Simulation summary

With SevenNet-l3i5 (machine-learned potential), we obtain for a (0001) slab of Au-Ag compound Au3Ag (space group P63/mmc) (7.2 Å slab) a surface energy γ of 0.66 J m-2.
Calculations on P substituting for Te (site 5 of 6) in a sheet of Bi2SbGaTe6 (1 in 12) with optPBE-vdW (remark: doubtful) yield a work function Φ of 5.36 eV.
With r²SCAN+D3(BJ), we obtain for cadmium substituting for bismuth (Cd_{Bi}) (next to 3 Bi) in sulphotsumoite (Bi3STe2) (substituted fraction x = 1/18) (remark: doubtful: the moment doesn't fit the electron count, so bands are partly filled on this k-mesh) a total spin moment ms of the cell of 0.556 μ_B and a highest spin moment of any atom of 0.073 μ_B.
With hybrid DFT (HSE06), we obtain for the (10-10) surface of VIr3 (space group P63/mmc) (9.4 Å film) a work function Φ of 5.19 eV.
Calculations on Bi substituting for Se in 2H-NbSe2 (space group P63/mmc) (1 in 36) with r²SCAN+D3(BJ) yield a substitutional energy of 1.87 eV.
Calculations on a (110) slab of Pb3Se2Te (space group P2/m) (3.8 Å slab) with DFT (LDA) yield a computed electronic band gap of 0.23 eV.
Calculations on cobalt substituting for ruthenium (Co_{Ru}) in Y-Ru-Ga compound YRuGa5 (space group P4/mmm) (substituted fraction x = 1/4) with DFT (PBEsol) yield a mean density of states in a window of roughly ±0.4 eV centred on EF of 0.319 states/eV per atom.
With r²SCAN+D3(BJ), we obtain for U2S3OCl4 (space group R3m) a ΔEf of -1.58 eV atom⁻¹.